Computed values

Au3 Ta1 in P4/nmm; GGA-PBEsol; formation energy -0.03 eV/atom
Au4 Cs3 I2 Rb3 in C2/m; HSE; theoretical band gap 3.21 eV
MgSnPAs in Cc; LAK; theoretical band gap 1.57 eV
Ba1 Mg3 O5 Sr1 in Imm2; DFT-LDA; average electron effective mass 0.42 mₑ
Cd1 Mg1 O2 in I-42d; r2SCAN50; theoretical band gap 5.74 eV
Cd1 S4 Te1 Zn4 in R3m; GGA-PBEsol (remark: doubtful); lattice thermal conductivity at room temperature, averaged over x, y and z 8.638 W m⁻¹ K⁻¹; lattice thermal conductivity in the c direction at room temperature 5.966 W m⁻¹ K⁻¹; directionally averaged lattice thermal conductivity at room temperature without isotope scattering 8.985 W m⁻¹ K⁻¹
RuSn2 in I4/mcm; r²SCAN (remark: without LO-TO splitting); ω_max(Γ) 229 1/cm
Hg1 Se2 Te2 Zn3 in Pm; GGA-PBEsol; Voigt–Reuss–Hill shear modulus 21.51 GPa; Hill Young's modulus EH 56.89 GPa; isotropic Poisson ratio (VRH) 0.322; polycrystalline longitudinal elastic wave velocity vl 3.604 km/s; polycrystalline shear wave velocity 1.846 km/s; elastic Debye temperature θD 206.2 K
B1 Mo1 W1 in Cmcm, in the unit cell of NbWB; r²SCAN; density of states within about 0.2 eV of the Fermi energy 0.404 states/eV per atom; orientation-averaged ρλ product 10.93 10⁻¹⁶ Ω m²
C1 Ir2 N3 Pt2 Sr4 in Fmmm; r²SCAN; average distance between C and its 2 nearest neighbours 1.871 angstrom
CaAlInO4 in P21/m; optB86b-vdW (remark: doubtful); hole conductivity effective mass (directional harmonic mean) 2.320 mₑ
Cl1 O2 Pb1 Sc1 in I4mm; GGA-PBEsol (remark: without LO-TO splitting); ω_max(Γ) 510 1/cm